* CH<sub>3</sub>C* → CH<sub>3</sub>* + C* on the Ni/Si-terminated (010) facet of NiSi in the b < a < c axis setting: rev-vdW-DF2 (remark: the barrier may be too low, as DFT didn't follow the whole path) r‡(C–C), breaking bond 2.28 Å, imaginary frequency of the transition state (magnitude, rigid slab) 171 cm^-1, Bader charge on the adsorbate in the transition state (net) -1.76 e, ZPE difference between transition state and initial state -0.07 eV
* surface reaction CH<sub>2</sub>CH_ads → CH<sub>2</sub>_ads + CH_ads at the Co/Si-terminated (110) surface of CoSi<sub>2</sub>: rev-vdW-DF2 r‡(C–C), breaking bond 2.06 Å, imaginary frequency of the transition state (magnitude, rigid slab) 376 cm^-1, Bader charge on the adsorbate in the transition state (net) -1.66 e, ZPE difference between transition state and initial state -0.07 eV
* surface reaction CHCHCCH_ads → C<sub>2</sub>H<sub>2</sub>_ads + CHC_ads at the Hf/N-terminated (100) surface of HfN: rev-vdW-DF2 r‡(C–C), breaking bond 2.13 Å, imaginary frequency of the transition state (magnitude, rigid slab) 261 cm^-1, Bader charge on the adsorbate in the transition state (net) -1.99 e, ZPE difference between transition state and initial state -0.11 eV
* CH<sub>3</sub>C(O)<sub>2</sub>CHC(C)O* → CH<sub>3</sub>C(O)O* + CHC(C)O* on Ir(100): rev-vdW-DF2 r‡(C–C), breaking bond 2.04 Å, imaginary frequency of the transition state (magnitude, rigid slab) 526 cm^-1, Bader charge on the adsorbate in the transition state (net) -1.23 e, ZPE difference between transition state and initial state -0.07 eV
* the reaction CH2C* → CH2* + C* on Rh(100): rev-vdW-DF2 (remark: further bonds break past the saddle) r‡(C–C), breaking bond 1.79 Å, imaginary frequency of the transition state (magnitude, rigid slab) 461 cm^-1, Bader charge on the adsorbate in the transition state (net) -0.55 e, ZPE difference between transition state and initial state -0.09 eV